{"compound": "the gas-phase ligand exchange NbBr5 + Al(CH3)3 → Nb(CH3)Br4 + Al(CH3)2Br", "method": "transition-state theory with Eckart tunneling on PBE0-D3(BJ)//ωB97X-D3(BJ)", "remark": "not checked against measurements; one step's saddle wasn't found in DFT; overstated, as the saddle lies below the reactants", "log10 k at 100 °C (high-pressure limit, k in cm³ molecule⁻¹ s⁻¹)": -9.6, "log10 k at 200 °C (high-pressure limit, k in cm³ molecule⁻¹ s⁻¹)": -10.2, "log10 k at 300 °C (high-pressure limit, k in cm³ molecule⁻¹ s⁻¹)": -11.0, "log10 k at 400 °C (high-pressure limit, k in cm³ molecule⁻¹ s⁻¹)": -11.6}
{"compound": "B1 magnesium oxide", "system": "oxygen-site nitrogen, charge +1, spin 1, about D3d symmetry, nucleus: Mg with 5 O at 2.01 to 2.10 Å and 1 N at 2.22 Å, 2.22 Å from the atom with the most spin, mean of 6 alike", "method": "r²SCAN on HSE06 geometries", "remark": "the isotropic part lacks core polarization", "isotropic hyperfine constant a(²⁵Mg) [MHz]": 1.79, "anisotropic ²⁵Mg hyperfine coupling constant b (A∥ = a + 2b) [MHz]": -0.52}
{"compound": "bare tungsten(110)", "system": "reaction MoCp2H2 → C10H11Mo* + H* (by C-H scission; MoCp2H2 = bis(cyclopentadienyl)dihydridomolybdenum) at a full inhibitor layer of acetylacetone (enol) (bound by Hacac → C5H7O2* + ½ H2; 2.7 per nm²), 1.48 nm² surface unit cell", "method": "r²SCAN+rVV10", "remark": "the inhibitors move aside, over an unknown barrier", "Bader charge on the reacting W atom in the transition state [e]": 0.32, "Bader charge on the reacting C atom in the transition state [e]": -0.28, "Bader charge on the reacting H atom in the transition state [e]": -0.14}
{"compound": "scission of surface-bound CHCHCHCHC into surface-bound CHCHCHC and CH on the Al/Ni termination of NiAl(110)", "method": "rev-vdW-DF2", "remark": "this method missed its lab check", "E_TS − E_IS, with the adsorbed reactant as initial state [eV]": 1.50}